Formula & Symmetry & Theory & Result \\
\hline
trigonal CaSiF₆ & P3̄1c, No. 163 & HSE06 hybrid DFT & calculated bandgap 10.2 eV \\
Hf6Ta2PbSnB14 & P3m1 & r2SCAN meta-GGA & formation energy from the elements -0.8 eV per atom \\
Li4SrSi2S2 & P-3m1 & r2SCAN meta-GGA & mass density 2.30 g/cm³; decomposition energy (negative if stable) 76 meV per atom; cohesive energy 3.68 eV per atom \\
(101) ScGa$_3$Al$_2$ surface & P$\bar{4}$m2 & r2SCAN meta-GGA & specific surface energy 0.9 J/m² \\